Calculated properties

PBEsol on r2SCAN geometries run on rhenium (P6_3/mmc, hexagonal), solute Be atoms (remark: the same calculation in r2SCAN missed its lab check on differences between solutes) finished: activation energy for vacancy-mediated diffusion at equilibrium, referenced to the most stable site = 4.88 eV
RPBE on r2SCAN geometries run on Ir (Fm-3m), dissolved Rh (remark: the same calculation in r2SCAN missed its lab check on differences between solutes) finished: activation energy for vacancy-mediated diffusion at equilibrium, referenced to the most stable site = 3.91 eV
r2SCAN meta-GGA run on gold (Fm-3m, cubic), solute Li atoms (remark: this method missed its lab check on differences between solutes) finished: activation energy for vacancy-mediated diffusion at equilibrium, referenced to the most stable site = 0.98 eV
r2SCAN meta-GGA run on aluminum (Fm-3m, cubic), solute Hf atoms (remark: this method missed its lab check on differences between solutes) finished: activation energy for vacancy-mediated diffusion at equilibrium, referenced to the most stable site = 2.16 eV
r2SCAN meta-GGA run on Zr (P63/mmc), dissolved Re (remark: this method missed its lab check on differences between solutes) finished: activation energy for vacancy-mediated diffusion at equilibrium, referenced to the most stable site = 3.08 eV
PBEsol on r2SCAN geometries run on tungsten (Im-3m, cubic), solute Ir atoms (remark: the same calculation in r2SCAN missed its lab check on differences between solutes) finished: activation energy for vacancy-mediated diffusion at equilibrium, referenced to the most stable site = 4.36 eV
RPBE on r2SCAN geometries run on copper (Fm-3m, cubic), solute Bi atoms (remark: the same calculation in r2SCAN missed its lab check on differences between solutes) finished: activation energy for vacancy-mediated diffusion at equilibrium, referenced to the most stable site = 1.21 eV